N on O's site with added H near the interface of amorphous SiO2 on amorphous InGaZnO4, 6.5 Å into the amorphous InGaZnO4 from interface 1
functional: r²SCAN
remark: one site in one model; includes a wider rearrangement of the stack; an unsure charge correction; the passivant doesn't stay bonded at the defect; binding against interstitial H probably comes from the glass's unlike sites, not an attraction; not checked against measurements
H dissociation energy to interstitial H 6.0 Å into a-InGaZnO$_{4}$, E$_{F}$ at mid-gap of a-InGaZnO$_{4}$: 0.33 eV